Computed values

Compound & Symmetry & measured & Functional & ΔH$_{f}$ [eV/atom] \\
\hline
Ca(OH)2 & P-3m1 & formation enthalpy = -985.2 kJ/mol (portlandite, 298.15 K) & r²SCAN+D4 & -2.04 \\